DFT results

orthorhombic Mo2IrCo5 (space group #38) by revTPSS => net magnetic moment 0.32 μB/atom
MnTaSe3 (space group P21/m), at 2 GPa by HSEsol => net magnetic moment 0.00 μB/atom
orthorhombic Hf4FeCu3 (space group #47), +2.4% (001) biaxial strain by r2SCAN => net magnetic moment 0.10 μB/atom
hexagonal VAu3 (space group #194) by PBEsol => net magnetic moment 0.00 μB/atom
tetragonal Cu2RhCo4Ni (space group #123), using the Ir2RhCo4Ni cell parameters by vdW-DF-C09 => net magnetic moment 1.02 μB/atom
orthorhombic Fe3Pd5 (space group #65), collinear AFM, moments changing sign from one (100) plane to the next by r2SCAN => net magnetic moment 0.00 μB/atom
trigonal Zn3PrBi2 (space group #164), +2.4% (0001) biaxial strain by PBEsol+SOC => net magnetic moment 0.41 μB/atom
cubic CuHf (space group #221) by PBEsol (remark: doubtful) => net magnetic moment 0.07 μB/atom
BaMn2NP (space group Cmcm), at 10 GPa by mBEEF (remark: not the ground state; doubtful: the result may owe much to the strain of another method's geometry) => net magnetic moment 0.83 μB/atom
tetragonal FeSn2 (iron distannide) (space group #140) by PBEsol+SOC => net magnetic moment 0.47 μB/atom
tetragonal Ti2Co (space group #139) by r2SCAN-L => net magnetic moment 0.15 μB/atom
monoclinic CoRu5Sn6 (space group #12) by HSE06 (remark: doubtful: the run may have ended in a false, metastable or unconverged electronic or spin state) => net magnetic moment 0.41 μB/atom
D019 MoCo3, +0.5% (0001) biaxial strain by LDA => net magnetic moment 0.02 μB/atom
trigonal Ir7Fe2 (space group #162) by r2SCAN-L (remark: not the ground state) => net magnetic moment 0.56 μB/atom
RbKMoCl4Br2 (space group C2) by PBEsol => net magnetic moment 0.22 μB/atom
orthorhombic Mn5CuGe2 (space group #38) by r2SCAN => net magnetic moment 2.28 μB/atom
trigonal Hf2VS2Se4 (space group #164) by HSE06+D3(BJ) => net magnetic moment 0.11 μB/atom
Cu2NiSnO4 (space group P2/m), spins up-up-down-down by HSEsol => net magnetic moment 0.00 μB/atom
tetragonal CrPt4Zn (space group #123) by r2SCAN (remark: not the ground state) => net magnetic moment 0.43 μB/atom
rhombohedral ZnMoCl6 (space group #148) by HSE06 => net magnetic moment 0.25 μB/atom
rhombohedral Fe6IrGa (space group #166) by WC => net magnetic moment 1.91 μB/atom
LaMnIn5 (space group P4/mmm), -0.5% biaxial strain in the (100) plane by PBEsol => net magnetic moment 0.38 μB/atom
triclinic FeCo3Pd (space group #1), P1 site ordering by r2SCAN => net magnetic moment 1.73 μB/atom
YMn3Al3GaO12 (space group R-3), spins parallel by HISS => net magnetic moment 0.60 μB/atom
rhombohedral Sc2Fe3Ir (space group #166), parallel spin configuration by r2SCAN => net magnetic moment 1.10 μB/atom
monoclinic Nb2Fe3Ni4 (space group #12) by r2SCAN => net magnetic moment 0.86 μB/atom
cubic FeIr3 (space group #221), using the UIr3 cell parameters by r2SCAN+SOC => net magnetic moment 1.07 μB/atom
tetragonal CrAu3 (space group #139) by r2SCAN => net magnetic moment 0.00 μB/atom
tetragonal Fe6NiPtN2 (space group #139) by r2SCAN => net magnetic moment 1.76 μB/atom
L12 PtNi3 (space group #221), applied [110]–[001] shear of +3.6% by LDA => net magnetic moment 0.54 μB/atom; vs observed: unstrained PtNi3 (Cu3Au type, Pm-3m): saturation moment per atom 0.415 μB (0 K, ordered state)
tetragonal MnFeZrGe2 (space group #119), under 1.5 GPa by PBEsol => net magnetic moment 0.72 μB/atom
orthorhombic Fe6In2SnPb3 (space group #44) by optB86b-vdW (remark: not the ground state) => net magnetic moment 1.04 μB/atom